amorphous InGaZnO4, O atom (bonded to 1 In, 1 Ga and 1 Zn; 2.84 Å from the defect) at an O vacancy (charge 0; the missing O was bonded to 2 In and 1 Ga; nearest metals In at 1.9 Å, In at 1.9 Å, Ga at 3.0 Å, In at 3.1 Å and Ga at 3.5 Å) by r²SCAN (remark: not checked against measurements; a learned potential made the glass; with the core hole its sign may differ) -> O 1s binding energy shift without final-state effects, relative to the O average in the defect-free film -0.19 eV, O 1s binding energy shift in the initial-state approximation, relative to the same atom without the defect -0.10 eV